[PBEsol ΔSCF on r²SCAN+rVV10 geometries] Si(100)-(2×1), with one H on each dimer atom, F atom (bonded to Si of the surface; one of 3 alike) of reacted ClF3 (split into Cl (on Si) and 3 × F (on Si)), coverage 0.85 per nm² (remark: other products may be lower): core-level F 1s binding energy (from the vacuum level of the adsorbate-free surface, calibrated to one measured line) = 690.61 eV
[r²SCAN ΔSCF on HSE06 geometries] atomistic model 3 of SiO2 on the basal planes of 4H-SiC, added F atom (bonded to 1 C at 1.43 Å; 0.7 Å into the amorphous SiO2 from the interface at the C face (000-1) of 4H-SiC) at a C dangling bond (backed by three Si) with added F (charge 0; at the interface at the C face (000-1) of 4H-SiC) in a stack (remark: atoms' shifts narrowly missed their lab check; one small model of the interface): core-level F 1s binding energy (from the valence band maximum of 4H-SiC, calibrated to one measured line) = 684.53 eV
[r²SCAN ΔSCF on r²SCAN+rVV10 geometries] bare W(110), F atom (bonded to 3 W of the surface; one of 2 alike) of reacted ClF3 (split into Cl (on W) and 3 × F (on W)), coverage 0.88 per nm² (remark: its lab check passed, but had no case like this; other products may be lower): core-level F 1s binding energy (from the Fermi level, calibrated to one measured line) = 684.79 eV
[r²SCAN ΔSCF on r²SCAN+rVV10 geometries] Si-terminated bare CoSi2(111) surface (outermost trilayer Si-Co-Si), F atom (bonded to Ti, and to Si of the surface; one of 2 alike) of intact adsorbed TiF4, adsorbed at an areal density of 0.91/nm² (remark: its lab check passed, but had no case like this): core-level F 1s binding energy (from the Fermi level, calibrated to one measured line) = 685.61 eV
[PBEsol ΔSCF on r²SCAN+rVV10 geometries] pristine molybdenum (110) substrate, F atom (in CF; bonded to C) of reacted CF2 (split into CF (on Mo) and F (on Mo)), adsorbed at an areal density of 0.89/nm² (remark: its lab check passed, but had no case like this; other products may be lower): core-level F 1s binding energy (from the Fermi level, calibrated to one measured line) = 685.25 eV
[PBEsol ΔSCF on r²SCAN+rVV10 geometries] hydroxylated monoclinic HfO2(-111) surface (2.3 terminal OH/nm², 2.3 bridging OH/nm²), F atom (in ClF, which has no bond to the surface; bonded to Cl; accepting an H bond from O) of reacted ClF3 (split into ClF2 (on Hf) and F (on Hf)), adsorbed at an areal density of 0.76/nm² (remark: its lab check passed, but had no case like this; other products may be lower; less sure, as electrons probably drifted into a level that the hole pulls down): core-level F 1s binding energy (from the vacuum level of the adsorbate-free surface, calibrated to one measured line) = 690.31 eV
[PBEsol ΔSCF on r²SCAN+rVV10 geometries] NiSi(010) (clean surface, Pnma indexing, b = shortest axis), F atom (bonded to C) of intact adsorbed CF, adsorbed at an areal density of 0.89/nm² (remark: its lab check passed, but had no case like this; the thin slab distorts; the surface is metastable, as it has a lower form; a bond of the surface opens): core-level F 1s binding energy (from the Fermi level, calibrated to one measured line) = 685.12 eV
[HSE06 ΔSCF on r²SCAN+rVV10 geometries] surface-hydroxylated (0001) α-Al2O3 (areal density of bridging OH = 15.3 nm⁻²), F atom (in F5Mo; bonded to Mo; accepting an H bond from O; one of 4 alike) of the adsorbed product of the step O-H* + MoF6 → O-MoF5* + HF, adsorbed at an areal density of 0.73/nm² (remark: its lab check passed, but had no case like this; the product may have lower forms; less sure, as electrons probably drifted into a level that the hole pulls down): core-level F 1s binding energy (from the vacuum level of the adsorbate-free surface, calibrated to one measured line) = 689.91 eV